When an O atom (bonded to 2 Ga and 1 Zn; 2.76 Å from the defect) at an O vacancy (charge +2; the missing O was bonded to 2 Ga and 1 Zn; nearest metals Zn at 2.6 Å, Ga at 2.9 Å, Ga at 3.0 Å, Ga at 3.1 Å and Ga at 3.2 Å) in non-crystalline Ga-Zn oxide of metal composition Ga:Zn = 2:1 is calculated with r2SCAN (remark: not checked against measurements; a learned potential made the glass; without the cell's charged background, about 0.2 eV higher per unit of positive charge; with the core hole its sign may differ), the initial-state O 1s core-level shift (CLS) from the mean O binding energy in the defect-free film is 0.20 eV and the initial-state ΔBE(O 1s) vs. the same atom without the defect is 0.36 eV.
When gaseous BN (name: boron mononitride) is calculated with binary-encounter-Bethe (BEB) theory on Hartree-Fock orbitals with an ωB97M-V threshold (remark: not checked against measurements), the k$_{ion}$ (Maxwellian electrons, k$_{BT}$ = 2 eV) is 5.2e-17 m³/s, the k$_{ion}$ (Maxwellian electrons, k$_{BT}$ = 3 eV) is 5.4e-16 m³/s, the k$_{ion}$ (Maxwellian electrons, k$_{BT}$ = 5 eV) is 4.1e-15 m³/s and the k$_{ion}$ (Maxwellian electrons, k$_{BT}$ = 10 eV) is 2.3e-14 m³/s.
We ran PBEsol ΔSCF on r2SCAN+rVV10 geometries on a C atom (bonded to H and 2 N) of intact adsorbed imidazole on Cl/Si(100)-(2×1) (1 ML, one Cl per dimer atom) (0.85 nm⁻² coverage) (remark: a bond of the surface opens; less sure, as electrons probably drifted into a level that the hole pulls down) and found that its carbon 1s ionisation energy referred to the adsorbate-free surface's vacuum level after calibration against a single measured line is 292.60 eV.
When the reaction P(SiH3)3(g) + Cl* → P(SiH3)2* + SiH3Cl(g) (exchange with a surface group; the two bonds swap partners) at a surface Ge atom next to Ge on Cl-covered Si(001)-2×1 (2.36 nm² cell) is calculated with transition-state theory on ωB97M-V//r2SCAN+rVV10 with a CCSD(T) cluster correction (remark: not checked against measurements), the log10 of the gas-surface reaction rate in s⁻¹ per free site at a reactant gas pressure of 1 Torr and 400 °C is -5.9, the log10 of the gas-surface reaction rate in s⁻¹ per free site at a reactant gas pressure of 1 Torr and 600 °C is -4.8, the log10 of the gas-surface reaction rate in s⁻¹ per free site at a reactant gas pressure of 1 Torr and 800 °C is -4.1, the log10 of the gas-surface reaction rate in s⁻¹ per free site at a reactant gas pressure of 1 Torr and 1000 °C is -3.6, the common logarithm of the rate constant in s⁻¹ for the adsorbed reactant to cross the barrier at 400 °C is 2.8 and the common logarithm of the rate constant in s⁻¹ for the adsorbed reactant to cross the barrier at 600 °C is 4.3.